Q: What does r2SCAN+U give for rhombohedral Hg2NiO6Te (space group R-3)?
A: The nearest-neighbour bond length d(Te–O) is 1.94 Å, the nearest-neighbour bond length d(Ni–O) is 2.10 Å and the nearest-neighbour bond length d(Hg–O) is 2.23 Å.